Computed values

| Compound | System | Theory | Remark | Result |
|---|---|---|---|---|
| V_O defect in amorphous In-Ga-Zn oxide, In/Ga/Zn = 4/1/1 | 174-atom cell, configuration 7, Fermi energy at the conduction band edge, ½O2 reference | DFT (r2SCAN) | a learned potential made the glass; not checked against measurements; corrected for the glass's own relaxation | formation energy at the most stable site in charge state 0 2.77 eV |
| V_O in a-In-Zn-O (In:Zn = 1:2) | 156-atom cell, configuration 7, Fermi energy at the conduction band edge, ½O2 reference | HISS | a learned potential made the glass; not checked against measurements; corrected for the glass's own relaxation | formation energy at the most stable site in charge state +2 2.24 eV; formation energy at the most stable site in charge state 0 3.03 eV |